{"formula": "amorphous HfO2 with 6.7 OH per nm²", "case": "reaction HfCl4 → HfCl3* + Cl* at a full inhibitor layer of butanoic acid (bound by nPrCOOH + OH* → C4H7O2* + H2O; 5.0 per nm²), 1.19 nm² cell, gas at 10 Pa", "xc": "transition-state theory on ωB97M-V//r2SCAN+rVV10", "remark": "not checked against measurements; from a constrained structure, not a true saddle; in the adsorbed product the ligand only bridges to the surface; one patch of a glass that a learned potential made; other bonds change too; the inhibitors move aside, over an unknown barrier; the top may be a constrained point on the way into the layer; the top of the way in, as none of the reaction's own was located; with estimated vibrations", "base-10 logarithm of the reverse rate coefficient in s⁻¹ at 250 °C": -0.7}
{"formula": "clean Ru(0001)", "case": "reaction RuO4 → RuO3* + O* at a full inhibitor layer of butyltrihydroxysilane (bound by Si(nBu)(OH)3 → SiC4H11O3* + ½ H2; 5.1 per nm²), supercell area 1.57 nm², p_gas = 10 Pa", "xc": "transition-state theory on r2SCAN+rVV10", "remark": "not checked against measurements; from a constrained structure, not a true saddle; other bonds change too; with estimated vibrations", "base-10 logarithm of the reverse rate coefficient in s⁻¹ at 250 °C": 0.4}
{"formula": "amorphous MoO3 with 4.1 × 10¹⁴ OH/cm² (model of Mo native oxide)", "case": "reaction O-H* + MoO2Cl2 → O-MoO2Cl* + HCl at a full inhibitor layer of pyridine (bound by pyridine → C5H4N* + H*; 2.0 per nm²), supercell area 1.46 nm², p_gas = 10 Pa", "xc": "transition-state theory on r2SCAN+rVV10", "remark": "not checked against measurements; from a constrained structure, not a true saddle; one patch of a glass that a learned potential made; with estimated vibrations", "base-10 logarithm of the reverse rate coefficient in s⁻¹ at 400 °C": 12.8, "log10 of the reaction probability at 400 °C": -0.1}
{"formula": "bare TiN(100) surface", "case": "reaction MoCl5 → MoCl4* + Cl* at a full inhibitor layer of octylphosphonic acid (bound by OctPO3H2 → PC8H18O3* + ½ H2; 5.0 per nm²), supercell area 1.78 nm², p_gas = 10 Pa", "xc": "transition-state theory on optB88-vdW//r2SCAN+rVV10", "remark": "not checked against measurements; a product has no bond to the surface, and might desorb; an unconfirmed saddle; with estimated vibrations", "base-10 logarithm of the reverse rate coefficient in s⁻¹ at 400 °C": -0.6}
{"formula": "clean Mo(110)", "case": "reaction MoF6 → MoF4* + F* + F* at a full inhibitor layer of butanal (bound by butanal → C4H7O* + ½ H2; 5.9 per nm²), supercell area 1.54 nm², p_gas = 10 Pa", "xc": "transition-state theory on optB88-vdW//r2SCAN+rVV10", "remark": "not checked against measurements; each molecule is taken to wait as the bound ion; from a constrained structure, not a true saddle; the inhibitors move aside, over an unknown barrier; the top may be a constrained point on the way into the layer; with estimated vibrations", "base-10 logarithm of the reverse rate coefficient in s⁻¹ at 400 °C": -9.4, "log10 of the reaction probability at 400 °C": -7.4}
{"formula": "clean β-Mo2N-type tetragonal W2N(001)", "case": "reaction Ru(tmm)(CO)3 → C7H5O3Ru* + H* (by C-H scission, on the surface's metal atoms; Ru(tmm)(CO)3 = tricarbonyl(trimethylenemethane)ruthenium), supercell area 1.46 nm², p_gas = 10 Pa", "xc": "transition-state theory on rev-vdW-DF2//r2SCAN+rVV10", "remark": "this method missed its lab check on sticking probabilities; its electronic state is in doubt; the slab has a lower form", "base-10 logarithm of the reverse rate coefficient in s⁻¹ at 250 °C": 5.8, "log10 of the reaction probability at 250 °C": 0.0}
{"formula": "clean W(110)", "case": "reaction C4H10N* + H2 → BuNH2 + H* at a full inhibitor layer of butylamine (bound by BuNH2 → C4H10N* + ½ H2; 6.1 per nm²), supercell area 1.48 nm², p_gas = 10 Pa", "xc": "transition-state theory on r2SCAN+rVV10", "remark": "this method missed its lab check on layers' densities and losses; a higher saddle may lie on the way", "base-10 logarithm of the reverse rate coefficient in s⁻¹ at 250 °C": 12.0, "log10 of the reaction probability at 250 °C": -6.4}
{"formula": "hydroxylated monoclinic ZrO2(-111), with 4.5 bridging OH per nm², carrying the product of O-H* + MoO2Br2 → O-MoO2Br* + HBr", "case": "reaction MoO2Br* + H2 → MoHO2* + HBr, 1.33 nm² cell, gas at 10 Pa", "xc": "transition-state theory on r2SCAN+rVV10", "remark": "not checked against measurements; the reference surface relaxed to a lower form", "base-10 logarithm of the reverse rate coefficient in s⁻¹ at 250 °C": 12.0, "Arrhenius activation energy for desorption of the gaseous product at 250 °C [eV]": 0.25, "log10 of the prefactor of desorption of the gaseous product in s⁻¹ at 250 °C": 15.4, "decadic logarithm of the rate constant for release of the gaseous product from the surface in s⁻¹ at 250 °C": 13.0, "log10 of the reaction probability at 250 °C": -17.2}
{"formula": "wz-CoO(0001) with 5.7 bridging OH nm⁻², as a model of the native oxide on cobalt", "case": "reaction C6H11O* + H2O → C6H12O + OH* at a full inhibitor layer of 3-hexyne (bound by hexyne + H* → C6H11*; 2.8 per nm²), supercell area 1.40 nm², p_gas = 10 Pa", "xc": "transition-state theory on optB88-vdW//r2SCAN+rVV10", "remark": "r2SCAN+rVV10 missed its lab check on layers' densities and losses; a higher saddle may lie on the way; the top comes before the co-reactant splits; this method nearly closes the oxide's gap", "base-10 logarithm of the reverse rate coefficient in s⁻¹ at 250 °C": 8.7, "log10 of the reaction probability at 250 °C": -10.1}
{"formula": "bare Ir(111)", "case": "reaction SiC5H14N* → SiC4H12N* + CH* + H* at a full inhibitor layer of (dimethylamino)trimethylsilane (bound by SiMe3(NMe2) → SiC5H14N* + ½ H2; 1.9 per nm²), 1.59 nm² cell", "xc": "transition-state theory on r2SCAN+rVV10", "remark": "this method missed its lab check on layers' densities and losses; other bonds change too; the products may lie far above their lowest places; with estimated vibrations", "base-10 logarithm of the reverse rate coefficient in s⁻¹ at 250 °C": -2.6}
{"formula": "bare Rh(111)", "case": "reaction MoCl5 → MoCl4* + Cl* at a full inhibitor layer of butanethiol (bound by BuSH → C4H9S* + ½ H2; 7.0 per nm²), less one molecule per cell,, 0.99 nm² cell, gas at 10 Pa", "xc": "transition-state theory on r2SCAN+rVV10", "remark": "not checked against measurements; an inhibitor lifts off the surface, over an unknown barrier; each molecule is taken to wait as the bound ion; from a constrained structure, not a true saddle; includes a rearrangement of the surface; r2SCAN+rVV10's magnetism here may be an artefact; the inhibitors move aside, over an unknown barrier; the reference layer relaxed to a lower form; the top may be a constrained point on the way into the layer; with estimated vibrations", "base-10 logarithm of the reverse rate coefficient in s⁻¹ at 400 °C": -8.5, "log10 of the reaction probability at 400 °C": -18.6}
{"formula": "bare (001) face of TiSi2 in the C54 structure (Strukturbericht notation)", "case": "reaction Ru(PhEt)(Et-chd) → C16H21Ru* + H* (by C-H scission, with further changes of bonds; Ru(PhEt)(Et-chd) = (1-ethyl-1,4-cyclohexadiene)(ethylbenzene)ruthenium), supercell area 1.57 nm², p_gas = 10 Pa", "xc": "transition-state theory on r2SCAN+rVV10", "remark": "this method missed its lab check on sticking probabilities; a lower path may exist; crowded by its periodic images; other bonds change too; the slab has a lower form", "base-10 logarithm of the reverse rate coefficient in s⁻¹ at 250 °C": 10.8, "log10 of the reaction probability at 250 °C": 0.0}
{"formula": "distorted cubic TaN(100), bare", "case": "reaction MoCl5 → MoCl4* + Cl* at a full inhibitor layer of butylphosphonic acid (bound by BuPO3H2 → PC4H10O3* + ½ H2; 5.2 per nm²), less one molecule per cell,, supercell area 1.54 nm², p_gas = 10 Pa", "xc": "transition-state theory on r2SCAN+rVV10", "remark": "not checked against measurements; each molecule is taken to wait as the bound ion; from a constrained structure, not a true saddle; the ideal slab's distortion is peculiar to this cell; the reference layer relaxed to a lower form; the top may be a constrained point on the way into the layer; with estimated vibrations", "base-10 logarithm of the reverse rate coefficient in s⁻¹ at 400 °C": 4.9}
{"formula": "clean Cu(111)", "case": "reaction 2 PC8H18O3* → PC8H18O2* + PC8H17O3* + HO* at a full inhibitor layer of octylphosphonic acid (bound by OctPO3H2 → PC8H18O3* + ½ H2; 5.4 per nm²), 1.48 nm² surface unit cell", "xc": "transition-state theory on optB88-vdW//r2SCAN+rVV10", "remark": "r2SCAN+rVV10 missed its lab check on layers' densities and losses; a lower path may exist; other bonds change too; the products may lie far above their lowest places; with estimated vibrations", "base-10 logarithm of the reverse rate coefficient in s⁻¹ at 250 °C": 8.6}
{"formula": "Si0.5Ge0.5(100) surface with each dimer's Si bearing OH and its Ge bearing H, on alternate sides of the dimer row", "case": "reaction MoF6 → MoF6* (in which the surface's Si-Ge bond parts), supercell area 1.22 nm², p_gas = 10 Pa", "xc": "transition-state theory on r2SCAN+rVV10", "remark": "this method missed its lab check on sticking probabilities; a spin crossing wasn't calculated; its electronic state is in doubt; one random arrangement of the alloy; other bonds change too; the path was followed in a higher electronic state; with estimated vibrations", "base-10 logarithm of the reverse rate coefficient in s⁻¹ at 250 °C": -4.6}
{"formula": "Si(110), with one H on each top Si atom", "case": "reaction Si-H* + MoOCl4 → Si-MoOCl3* + HCl, 1.25 nm² cell, gas at 10 Pa", "xc": "transition-state theory on rev-vdW-DF2//r2SCAN+rVV10", "remark": "this method missed its lab check on sticking probabilities; a lower path may exist; a spin crossing wasn't calculated; its electronic state is in doubt", "base-10 logarithm of the reverse rate coefficient in s⁻¹ at 250 °C": 9.1, "log10 of the reaction probability at 250 °C": -11.1}
{"formula": "amorphous SiO2 with 4.1 × 10¹⁴ F atoms/cm²", "case": "reaction F* + Hf(MeCp)2Me(OMe) → OMe* + Hf(MeCp)2MeF (Hf(MeCp)2Me(OMe) = methoxo(methyl)bis(methylcyclopentadienyl)hafnium), supercell area 1.45 nm², p_gas = 10 Pa", "xc": "transition-state theory on optB88-vdW//r2SCAN+rVV10", "remark": "r2SCAN+rVV10 missed its lab check on sticking probabilities; a higher saddle may lie on the way; an unconfirmed saddle; from a constrained structure, not a true saddle; one patch of a glass that a learned potential made; the slab has a lower form", "base-10 logarithm of the reverse rate coefficient in s⁻¹ at 250 °C": 3.4, "log10 of the reaction probability at 250 °C": -6.1}
{"formula": "amorphous Ta2O5 with 4.7 OH per nm², carrying the product of O-H* + Ru(EtCp)(dmpd) → O-Ru(EtCp)* + Hdmpd", "case": "reaction Ru(EtCp)* + H2 → RuH(EtCp)* + H* (with that H on an atom that held the fragment), 1.27 nm² cell, gas at 10 Pa", "xc": "transition-state theory on optB88-vdW//r2SCAN+rVV10", "remark": "not checked against measurements; one patch of a glass that a learned potential made; the precursor's own reaction is doubtful; the slab has a lower form", "base-10 logarithm of the reverse rate coefficient in s⁻¹ at 250 °C": 8.0}
{"formula": "bare amorphous Al2O3", "case": "reaction Ru(PhEt)(Et-chd) → Ru(PhEt)* + Et-chd (Ru(PhEt)(Et-chd) = (1-ethyl-1,4-cyclohexadiene)(ethylbenzene)ruthenium), 1.11 nm² cell, gas at 10 Pa", "xc": "transition-state theory on rev-vdW-DF2//r2SCAN+rVV10", "remark": "this method missed its lab check on sticking probabilities; a higher saddle may lie on the way; a lower path may exist; crowded by its periodic images; one patch of a glass that a learned potential made; the saddle may be that of another motion", "base-10 logarithm of the reverse rate coefficient in s⁻¹ at 250 °C": 5.7, "log10 of the reaction probability at 250 °C": -7.2}
{"formula": "clean Pt(111)", "case": "reaction Hf(NMe2)4 → C8H23HfN4* + H* (by C-H scission; Hf(NMe2)4 = tetrakis(dimethylamido)hafnium) at a full inhibitor layer of acetic acid (bound by AcOH → C2H3O2* + ½ H2; 7.2 per nm²), supercell area 1.67 nm², p_gas = 10 Pa", "xc": "transition-state theory on r2SCAN+rVV10", "remark": "not checked against measurements; a product has no bond to the surface, and might desorb; an inhibitor lifts off the surface, over an unknown barrier; an unconfirmed saddle; includes a rearrangement of the surface; the inhibitors move aside, over an unknown barrier; with estimated vibrations", "base-10 logarithm of the reverse rate coefficient in s⁻¹ at 250 °C": 0.2}